- Pb4SnS5(100) surface in C2/m, 12.0 Å thin film: hybrid DFT (HSE06) computed smallest direct gap 1.506 eV
- CdZnSi2As4 in I-4: HSEsol mean electron mass 0.17 electron masses
- Sc2PtPdGa4(010) surface in Amm2, 8.4 Å thin film: hybrid DFT (HSE06) (remark: doubtful: it includes the strain energy of another functional's geometry) surface energy 1.6 J/m²
- In6P3As2Sb in P1, neutral P-on-As antisite (site 1 of 2), 36-atom cell, from the pure elements: WC (remark: doubtful: it includes the strain energy of another functional's geometry) defect formation energy 0.0 eV
- CoNiSi in Pnma: vdW-DF-C09 density of states within about 0.4 eV of the Fermi level 0.799 states/eV per atom
- V5RuGa2 in P-4m2, neutral Ga-on-V antisite (site 1 of 2), 32-atom cell: DFT-PBEsol density of states within about 0.4 eV of the Fermi level 0.880 states/eV per atom
- 3R beta-CuCNS, substitutional W impurity at the Cu site (W(Cu)), site fraction 1/8: DFT-PBEsol substitution energy 4.2 eV
- RuRh6Pd in P4/mmm: DFT (r2SCAN) lattice constant a 3.806 Å, lattice constant c 7.636 Å
- Ba7F12Cl2 in P-6, neutral vacancy on the Cl sublattice (V(Cl)) (15-fold site), 42 atoms/cell: DFT-PBEsol net spin moment of the cell 1 μB, largest spin moment on one atom 0.015 μB
- SrAuIn in Pnma, (100) surface, 3.8 Å film: DFT-PBEsol density of states within about 0.2 eV of the Fermi level 0.843 states/eV per atom
- ordered CoIn0.2Al0.8 in P4/mmm: DFT-PBEsol lattice constant a 2.838 Å, lattice constant c 14.79 Å, density 7.212 g/cm³, mean distance to the nearest neighbour 2.462 Å, shortest distance between two atoms 2.428 Å
- Mg3CdZn2O6 in Pmm2, Al substituting for Zn (site 1 of 2), 1 in 8: DFT (r2SCAN) substitution energy -3.3 eV